{"formula": "InGaTeO6", "sg": "No. 102", "case": "temperature: 300", "xc": "Boltzmann equation in PET-MAD, on a structure that the potential relaxed and DFT didn't", "average κL at 300 K (MLIP, BTE) [W m-1 K-1]": 12.99, "lattice contribution to the thermal conductivity at 300 K, maximum over all directions (Boltzmann transport, machine-learnt potential) [W m-1 K-1]": 13.01, "lattice contribution to the thermal conductivity at 300 K, minimized over direction (Boltzmann equation, ML interatomic potential) [W m-1 K-1]": 12.94, "κL,max/κL,min at 300 K (MLIP, BTE)": 1.01, "mean phonon thermal conductivity κph at 300 K for isotopically pure material (Boltzmann transport, machine-learned force field) [W m-1 K-1]": 13.10, "MLIP-BTE average phonon linewidth normalized by frequency at 300 K [%]": 1.36}
{"formula": "Cu2GaAlSe4", "sg": "No. 82", "case": "temperature: 300", "xc": "Boltzmann equation in PET-MAD, on a structure that the potential relaxed and DFT didn't", "average κL at 300 K (MLIP, BTE) [W m-1 K-1]": 5.33, "lattice contribution to the thermal conductivity at 300 K, maximum over all directions (Boltzmann transport, machine-learnt potential) [W m-1 K-1]": 5.68, "lattice contribution to the thermal conductivity at 300 K, minimized over direction (Boltzmann equation, ML interatomic potential) [W m-1 K-1]": 5.16, "κL,max/κL,min at 300 K (MLIP, BTE)": 1.10, "mean phonon thermal conductivity κph at 300 K for isotopically pure material (Boltzmann transport, machine-learned force field) [W m-1 K-1]": 5.37, "MLIP-BTE average phonon linewidth normalized by frequency at 300 K [%]": 2.03}
{"formula": "MgMnO3", "sg": "No. 148", "case": "temperature: 300", "xc": "Boltzmann equation in PET-OMat, on a structure that the potential relaxed and DFT didn't", "remark": "without scattering by spins", "average κL at 300 K (MLIP, BTE) [W m-1 K-1]": 17.89, "lattice contribution to the thermal conductivity at 300 K, maximum over all directions (Boltzmann transport, machine-learnt potential) [W m-1 K-1]": 19.65, "lattice contribution to the thermal conductivity at 300 K, minimized over direction (Boltzmann equation, ML interatomic potential) [W m-1 K-1]": 14.37, "κL,max/κL,min at 300 K (MLIP, BTE)": 1.37, "mean phonon thermal conductivity κph at 300 K for isotopically pure material (Boltzmann transport, machine-learned force field) [W m-1 K-1]": 18.12, "300 K lattice thermal conductivity (LTC) along a from the Peierls–Boltzmann equation using a machine-learned potential [W m-1 K-1]": 19.65}
{"formula": "FeAuO2", "sg": "R-3m", "case": "temperature: 300, grain: 50", "xc": "Boltzmann equation in PET-OMat, on a structure that the potential relaxed and DFT didn't", "average κL at 300 K (MLIP, BTE) [W m-1 K-1]": 22.81, "lattice contribution to the thermal conductivity at 300 K, maximum over all directions (Boltzmann transport, machine-learnt potential) [W m-1 K-1]": 35.18, "lattice contribution to the thermal conductivity at 300 K, minimized over direction (Boltzmann equation, ML interatomic potential) [W m-1 K-1]": 16.62, "κL,max/κL,min at 300 K (MLIP, BTE)": 2.12, "mean phonon thermal conductivity κph at 300 K for isotopically pure material (Boltzmann transport, machine-learned force field) [W m-1 K-1]": 22.85, "MLIP-BTE average phonon linewidth normalized by frequency at 300 K [%]": 1.38}